Simulation summary

crystal  case  method  remark  ΔBE(F 1s) vs. F bonded to H in HF(g) (adsorbate-free surface work function Φ added) [eV]
pristine Mo(110)  F atom (bonded to C) of intact adsorbed CF3, adsorbed at a surface density of 0.89 × 10¹⁴ per cm²  PBEsol ΔSCF on r²SCAN+rVV10 geometries  not checked against measurements  -2.59